Simulation summary

DFT-PBE run on hexagonal CoRh in P-6m2, hexagonal finished: E_f = 0.05 eV atom⁻¹
DFT-PBEsol run on GaTe, two-dimensional (2D) nanosheet, biaxially strained in plane by -1% (remark: without LO-TO splitting) finished: highest optical phonon frequency at Γ = 292 cm⁻¹